First-principles data

rev-vdW-DF2 gives CH3C(C)CHCCH2(ads) → CH3C(C)CH(ads) + CH2C(ads) on Ru(0001) (remark: this method missed its lab check) an activation barrier from the adsorbed reactant of 0.68 eV. optB88-vdW//rev-vdW-DF2 predicts that N2(a) → 2 N(a) on WSi2(112) (tetragonal, Si termination) (remark: the same calculation in rev-vdW-DF2 missed its lab check; the surface itself rearranges) has an activation barrier from the adsorbed reactant of 1.06 eV and an energy of the transition state relative to the gas-phase reactant of 0.89 eV. r²SCAN+rVV10//rev-vdW-DF2 predicts that the reaction CHC* → CH* + C* on Al-terminated Al3Ti(110) (remark: the same calculation in rev-vdW-DF2 missed its lab check; the saddle has no imaginary mode on a rigid slab) has an activation barrier from the adsorbed reactant of 0.93 eV. RPBE//rev-vdW-DF2 predicts that the reaction Mo(CH2CHCH2)Cp(CO)2* → Mo(CH2CHCH2)(CO)2* + (Cp)* on Mo(110) precovered with 1.7 CH2CHCH2 per nm² (1.75 nm² cell) (remark: an adsorbed state may be short-lived; a lower path may have been missed; only an estimate, as no saddle converged; DFT didn't follow the whole path) has an activation barrier from the adsorbed reactant of 2.70 eV. r²SCAN+rVV10//rev-vdW-DF2 gives the reaction CH2C(CH)N* → CH2C(C)N* + H* on Si-terminated hexagonal MoSi2(10-11) (remark: the same calculation in rev-vdW-DF2 missed its lab check; the surface itself rearranges; the barrier may be far too high, as the path may not begin at the reactant's lowest pose) an activation barrier from the adsorbed reactant of 0.85 eV. r²SCAN+rVV10//rev-vdW-DF2 predicts that the dissociation of adsorbed Mo(NH2)F into adsorbed Mo(NH)F and H on Mo/N-terminated β-Mo2N(001) (remark: the same calculation in rev-vdW-DF2 missed its lab check; the program warned about an electronic state) has an activation barrier from the adsorbed reactant of 1.14 eV. r²SCAN+rVV10//rev-vdW-DF2 predicts that the reaction Al(N(CH3)2)2(acac)* → Al(N(CH3)2)2* + acac* on Al-terminated RuAl(100) (acac: acetylacetonate) (remark: the same calculation in rev-vdW-DF2 missed its lab check) has an activation barrier from the adsorbed reactant of 1.93 eV and an energy of the transition state relative to the gas-phase reactant of -1.52 eV. optB88-vdW//rev-vdW-DF2 predicts that the reaction (MeCp)* → cyclo[C(CH2)CHCHCHCH]* + H* on Si-terminated PtSi(011) (axes b < a < c) (remark: the same calculation in rev-vdW-DF2 missed its lab check; the barrier may be too low, as DFT didn't follow the whole path) has an activation barrier from the adsorbed reactant of 0.80 eV. r²SCAN+rVV10//rev-vdW-DF2 predicts that the decomposition of surface-bound IrI2 to surface-bound IrI and iodine adatom on Ir(111) (remark: the same calculation in rev-vdW-DF2 missed its lab check) has an activation barrier from the adsorbed reactant of 0.33 eV. r²SCAN+rVV10//rev-vdW-DF2 predicts that H atom transfer from adsorbed CH3C(CH2)NH2 to the Al-terminated θ-CuAl2(001) surface, leaving CH2C(CH2)NH2* (remark: the same calculation in rev-vdW-DF2 missed its lab check) has an activation barrier from the adsorbed reactant of 1.70 eV and an energy of the transition state relative to the gas-phase reactant of -0.40 eV. r²SCAN+rVV10//rev-vdW-DF2 gives the elementary step Ta(CH3)* → Ta* + CH3* on the Al-terminated Al3Ta(110) slab (remark: the same calculation in rev-vdW-DF2 missed its lab check) an activation barrier from the adsorbed reactant of 1.03 eV. RPBE//rev-vdW-DF2 gives HCO(a) → CO(a) + H(a) on IrAl(110)-Al/Ir an activation barrier from the adsorbed reactant of 0.71 eV. r²SCAN+rVV10//rev-vdW-DF2 predicts that the splitting of an adsorbed N2 molecule into 2 N adatoms on Cu(111) (remark: the same calculation in rev-vdW-DF2 missed its lab check) has an activation barrier from the adsorbed reactant of 3.63 eV and an energy of the transition state relative to the gas-phase reactant of 3.53 eV. r²SCAN+rVV10//rev-vdW-DF2 predicts that the decomposition of surface-bound SiHCl3 to surface-bound SiHCl2 and chlorine adatom on Rh(111) (remark: the same calculation in rev-vdW-DF2 missed its lab check; it probably has a faster way to split; the slab's lower magnetic state isn't used) has an activation barrier from the adsorbed reactant of 0.24 eV and an energy of the transition state relative to the gas-phase reactant of -0.53 eV. rev-vdW-DF2 predicts that HCO(a) → CH(a) + O(a) on TiN(100)-N/Ti (remark: this method missed its lab check) has an activation barrier from the adsorbed reactant of 0.83 eV. r²SCAN+rVV10//rev-vdW-DF2 predicts that the reaction SiH3Cl* → SiH2Cl* + H* on Si-terminated ZrSi2(021) (axes c < a < b) (remark: the same calculation in rev-vdW-DF2 missed its lab check; DFT didn't follow the whole path) has an activation barrier from the adsorbed reactant of 0.30 eV and an energy of the transition state relative to the gas-phase reactant of -0.20 eV. rev-vdW-DF2 predicts that SiHI(a) → SiI(a) + H(a) on the (110) face of CsCl-prototype RuSi terminated by both Ru and Si (remark: this method missed its lab check) has an activation barrier from the adsorbed reactant of 0.32 eV. optB88-vdW//rev-vdW-DF2 predicts that the elementary step cyclo[CCCHCHCH]_ads → CCHCHCHC_ads at the Al/Ni-terminated NiAl(110) surface (remark: the same calculation in rev-vdW-DF2 missed its lab check) has an activation barrier from the adsorbed reactant of 0.70 eV. r²SCAN+rVV10//rev-vdW-DF2 gives SiH2F2(a) → SiH2F(a) + F(a) on CoSi(100)-Co/Si (remark: the same calculation in rev-vdW-DF2 missed its lab check; it probably has a faster way to split; the slab's lower magnetic state isn't used) an activation barrier from the adsorbed reactant of 0.44 eV and an energy of the transition state relative to the gas-phase reactant of -1.01 eV. optB88-vdW//rev-vdW-DF2 predicts that the reaction AlCpCl* → AlCl* + (Cp)* on Al/Rh-terminated RhAl(110) (remark: the same calculation in rev-vdW-DF2 missed its lab check) has an activation barrier from the adsorbed reactant of 0.23 eV. r²SCAN+rVV10//rev-vdW-DF2 predicts that the reaction dmap* → CH3N(CH2)CH2CH(CH3)O* + H* on Ni(111) (dmap: 1-dimethylamino-2-propoxide) (remark: the same calculation in rev-vdW-DF2 missed its lab check) has an activation barrier from the adsorbed reactant of 0.90 eV. rev-vdW-DF2 gives CHCCHCHCCHO(ads) → CHCCHCHC(ads) + HCO(ads) on W(110) (remark: this method missed its lab check) an activation barrier from the adsorbed reactant of 0.82 eV. r²SCAN+rVV10//rev-vdW-DF2 predicts that the reaction AlCl2* → AlCl* + Cl* on Co(0001) (remark: the same calculation in rev-vdW-DF2 missed its lab check; the top lies below the separated reactants or products) has an activation barrier from the adsorbed reactant of -0.01 eV. RPBE//rev-vdW-DF2 predicts that splitting of chemisorbed SiHCl3 into adsorbed SiHCl2 and a chlorine adatom on Si-terminated C54-type TiSi2(111) (remark: an adsorbed state has a lower form, perhaps behind a barrier; a pose with a barely broken bond is lower; a lower path, on which other bonds change too, may exist; the reactant is unbound in this method, so this means little) has an activation barrier from the adsorbed reactant of 0.99 eV.